## diffusion of the pair of substitutional Cu and a vacancy on N sites along the Σ13 (510)[001] symmetric tilt grain boundary in rock-salt TiN
r²SCAN results
remark: not checked against measurements
migration barrier (along [001]): 2.70 eV

## RhSi (Pnma), Ag migration by the interstitial mechanism, axes b < a < c
r²SCAN results
remark: not checked against measurements
migration barrier (along [010]): 0.89 eV
migration barrier (within the (100) plane): 1.48 eV
migration barrier (in all three dimensions): 1.64 eV
solution energy at the highest saddle (against bulk Ag): 4.98 eV
energy of the true interstitial above the lowest form, where it takes a host atom's site: 0.89 eV
migration barrier as a true interstitial, never resting on a host atom's site: 2.01 eV

## RuTi (Pm-3m), Be migration by the vacancy mechanism, on Ru's site, paired with a vacancy of Ru
RPBE on r2SCAN geometries results
remark: not checked against measurements; a structure wasn't relaxed in its final electronic state; an upper bound; activation energies built on it missed their lab check
migration barrier (in all three dimensions): 3.72 eV

## theta-Al2O3 (C2/m), beryllium diffusing interstitially, path: the lowest for long-range travel along one line, charge +2
PBEsol results
remark: not checked against measurements
migration barrier: 0.68 eV

## B2Ti (P6/mmm), vanadium diffusion via vacancies, replacing titanium, with a titanium-site vacancy as its partner
optB86b-vdW on r2SCAN geometries results
remark: not checked against measurements; activation energies built on it missed their lab check
migration barrier (within the (001) plane): 6.09 eV
upper bound on the migration barrier (in all three dimensions): 8.68 eV
top of the highest hop in which the guest moves (above the lowest guest-vacancy pair): 6.09 eV

## Al3Ru2 (I4/mmm), potassium diffusion via vacancies, replacing ruthenium, with a ruthenium-site vacancy as its partner
RPBE on r2SCAN geometries results
remark: not checked against measurements; activation energies built on it missed their lab check
migration barrier (within the (001) plane): 3.98 eV
upper bound on the migration barrier (in all three dimensions): 7.80 eV
top of the highest hop in which the guest moves (above the lowest guest-vacancy pair): 3.98 eV

## Mo2C (Pbcn), Os migration by the vacancy mechanism, on Mo's site, paired with a vacancy of Mo, axes a < c < b
r²SCAN results
remark: not checked against measurements; activation energies built on it missed their lab check
migration barrier (within the (010) plane): 2.82 eV
upper bound on the migration barrier (in all three dimensions): 2.91 eV
top of the highest hop in which the guest moves (above the lowest guest-vacancy pair): 2.54 eV

## fluorite CaF2, titanium diffusing interstitially, path: the lowest for long-range travel, charge +2
HSE06 results
remark: not checked against measurements
migration barrier: 3.30 eV
migration volume (positive if pressure raises the barrier): 14.3 Å³

## Ti (P6_3/mmc), iron diffusion via vacancies, replacing titanium, with a titanium-site vacancy as its partner
PBEsol on r2SCAN geometries results
remark: not checked against measurements; a lower path may be missing
migration barrier (within the (001) plane): 0.62 eV
top of the highest hop in which the guest moves (above the lowest guest-vacancy pair): 0.62 eV

## diffusion of the pair of substitutional Al and a vacancy on Si sites along the (114)[1-10] symmetric tilt grain boundary in C11b WSi2
PBEsol results
remark: not checked against measurements
migration barrier (along [1-10]): 1.88 eV
migration barrier (along [22-1]): 3.08 eV
migration barrier in the easiest direction minus the bulk's: 1.21 eV
migration barrier in the easiest direction minus the bulk's, plus the segregation energy: -0.88 eV

## IrO2 (P42/mnm), Ca migration by the vacancy mechanism, on Ir's site, paired with a vacancy of Ir
PBEsol on r2SCAN geometries results
remark: not checked against measurements; a structure wasn't relaxed in its final electronic state; activation energies built on it missed their lab check
migration barrier (in all three dimensions): 4.54 eV
top of the highest hop in which the guest moves (above the lowest guest-vacancy pair): 1.84 eV

## AlRu (Pm-3m), gallium diffusion via vacancies, replacing aluminum, with an aluminum-site vacancy as its partner
optB86b-vdW on r2SCAN geometries results
remark: not checked against measurements; a structure wasn't relaxed in its final electronic state; an upper bound; activation energies built on it missed their lab check
migration barrier (in all three dimensions): 3.03 eV
top of the highest hop in which the guest moves (above the lowest guest-vacancy pair): 2.76 eV